Simulation summary

crystal  space group  functional  energy of formation [eV/atom]
hexagonal Ge1 Pd2  No. 194  DFT-PBE  -0.39